Calculated properties

| compound | space group | case | theory | remark | calculated minimum direct band gap [eV] | observed |
|---|---|---|---|---|---|---|
| Ag2Se (silver selenide) | Pn-3m, #224 | under an applied pressure of 1.5 GPa | PBE0@PBE | - | 3.418 | Ag2Se (P212121) at ambient pressure: band gap 0.07 eV (approximate) |
| Ga5AlN6 | Cm, #8 | - | BLYP+D3(BJ) | - | 2.215 | - |
| LiBiTi2O6 | R3, #146 | - | DFT (PBE) | - | 2.864 | - |
| Cu2ZnO4 | I4_1/amd, #141 | - | DFT-LDA | - | 0.355 | - |
| ZnSnN2 (zinc tin nitride) | P3m1, #156 | - | B3LYP | doubtful: the k-mesh, or the interpolation on it, may be too coarse | 0.458 | - |
| Cd2InAl3O8 | Cm | - | HSE06@PBE | - | 2.788 | - |
| CoAlO3 | R-3 | at 9 GPa | DFT (PBE) | - | 1.407 | - |
| cubic yttrium oxide | - | under an applied pressure of 12 GPa | HSE06@PBE | - | 6.144 | Y2O3 (cubic, Ia-3) at ambient pressure: band gap 5.6 eV |
| In3GaTe4 | - | two-dimensional (2D) nanosheet, ε_biax = +4.5% in plane | DFT (PBE) | - | 0.758 | - |
| Al4As3Sb | Pmm2 | - | PBEsol0 | - | 2.259 | - |
| Al3As2Sb | P3m1, #156 | - | B3LYP | - | 1.958 | - |
| In5GaSe6 | - | two-dimensional (2D) nanosheet | r2SCAN+rVV10 | - | 2.108 | - |